First-principles data

We ran HSE06 on r2SCAN geometries on Si3Ge:P (host space group P-4m2, [P] = 3.8×10²⁰ cm⁻³, 1.04% of Si sites) (ordered alloy, periodic array of neutral dopants, site beside 4 Si, at the undoped r2SCAN lattice, site symmetry -42m, no spin-orbit coupling) (remark: not checked against measurements; another form is close in energy, and other methods may prefer it; the sampled k-points may miss some valleys) and found that its Fermi level position above the CBM (pristine host, same electron density, compensating jellium) is 0.301 eV.
When 3C-SiC (space group F-43m) doped with 1.5×10²¹ cm⁻³ Se occupying 3.12% of the Si sites (periodic array of neutral dopants, at the undoped r2SCAN lattice, site symmetry -43m, no spin-orbit coupling) is calculated with r2SCAN meta-GGA (remark: not checked against measurements; another form is close in energy, and other methods may prefer it), the penetration of the Fermi level into the rigid conduction band of the undoped host filled with as many electrons is 0.960 eV and the DOS at the Fermi level in the rigid-band approximation (undoped host, same electron density) is 5.6e+21 per eV per cm³.